Calculations on antifluorite Rb2S (space group Fm-3m) (+2.25% uniaxial strain along [001]) with DFT (PBEsol) yield a shear modulus (Hill average) of 8.01 GPa, a Young's modulus (Hill average) of 20.83 GPa, an energy relative to the unstrained cell of 0.989 meV/atom, a uniaxial stress, positive in tension of 0.586 GPa and a Poisson's ratio (Hill average) of 0.301.

With MS2, we obtain for ordered Cd0.5Zn0.5S (space group P-4m2, tetragonal) an electron effective mass of 0.17 electron masses.